| crystal | space group | system | method | remark | result |
|---|---|---|---|---|---|
| hexagonal Zr | P6<sub>3</sub>/mmc | Be solute atom at an Zr lattice site near the I2 SF on (0001) | RPBE on r2SCAN geometries | not checked against measurements | segregation energy (on the site nearest the fault plane, negative if bound) -0.097 eV; segregation energy (on the lowest site near the fault, negative if bound) -0.101 eV |
| BAs | F-43m | Sn on B's site at the coherent twin boundary on (111), a rotation twin, charge +1 | PBEsol on rescaled r2SCAN geometries (VASP) | not checked against measurements; uncertain by about 0.005 eV from the potential step across the fault | segregation energy (on the site nearest the fault plane, negative if bound, from the side of the polar fault on which the guest's energy is lower) -0.129 eV |